LaNi2Si2 (lanthanum nickel silicide) (space group P4/nmm); r²SCAN; average interband ε₂ between 800 and 2500 nm: 28
Ca2TiIr3 intermetallic (space group P63/mmc); r²SCAN; average interband ε₂ between 800 and 2500 nm: 32
LaMgSi2 (lanthanum magnesium silicide) (space group I41/amd); r²SCAN; average interband ε₂ between 800 and 2500 nm: 28
LaRhAuSi2 (lanthanum rhodium gold silicide) (space group I-4m2); r²SCAN; average interband ε₂ between 800 and 2500 nm: 31
La2IrSn intermetallic (space group P21/m); r²SCAN; average interband ε₂ between 800 and 2500 nm: 33
CoAl3 intermetallic (space group Pnma); r²SCAN; average interband ε₂ between 800 and 2500 nm: 25
ErMn12 intermetallic (space group I-4m2); r²SCAN; average interband ε₂ between 800 and 2500 nm: 34
YIr4Ge6 (yttrium iridium germanide) (space group I-42m); r²SCAN; average interband ε₂ between 800 and 2500 nm: 11
Pd5AuH4 (palladium gold hydride) (space group C2/m); r²SCAN; average interband ε₂ between 800 and 2500 nm: 31
Sc3HfAl8 intermetallic (space group R3m); r²SCAN; average interband ε₂ between 800 and 2500 nm: 30
Ca2InGa7 (space group P-4m2); r²SCAN; average interband ε₂ between 800 and 2500 nm: 24
ZrRhAu2 (space group P4/nmm); r²SCAN; average interband ε₂ between 800 and 2500 nm: 25